Simulation summary

Calculations on Rh substituting for Ir in LaIr2B2N [I4/mmm] (1 in 10) with DFT (r2SCAN) yield a lattice constant a of 3.896 Å, a lattice constant c of 10.10 Å, a mean distance from the doped site to its 4 nearest neighbours of 2.227 Å and a change in volume per atom of -0.173 %.
With HISS, we obtain for CuKS (001) [Pnma, #62] (12.4 Å film) an electron affinity of 2.3 eV.
Calculations on Ti4MoWCr6 [I4/mmm] with DFT-PBEsol yield a formation energy of 0.0 eV per atom.
Calculations on a neutral interstitial hydrogen atom (Hᵢ) in MoTiW₂S₈ [P3m1, #156] (48-atom cell) with vdW-DF3-opt1 yield a density of states within about 0.4 eV of the Fermi level of 0.152 states/eV per atom.
With vdW-DF2, we obtain for BiRuAs (001) [P2₁/c, #14] (9.0 Å film) (remark: doubtful: it includes the strain energy of another functional's geometry) a surface energy of 0.8 J/m².
With DFT (r2SCAN), we obtain for a neutral lead-on-zirconium antisite defect (PbZr) (8-fold site) in Pb₃Zr₅Sb [P6₃/mcm, #193] (36-atom cell) a density of states within about 0.4 eV of the Fermi level of 0.533 states/eV per atom.
With DFT (LDA), we obtain for phosphorus-site nickel (NiP) (site 3 of 4) in β-ZnP₂ (1 in 16) (remark: doubtful: it includes the strain energy of another functional's geometry) a substitution energy of 2.2 eV.
Calculations on N substituting for O (next to 3 Ge) in TiGeO4 [Pmmm] (6.25% N) with hybrid DFT (HSE06) yield a lattice constant a of 2.906 Å, a lattice constant b of 6.398 Å, a lattice constant c of 6.390 Å, a mean distance from the doped site to its 3 nearest neighbours of 1.955 Å and a change in volume per atom of 0.849 %.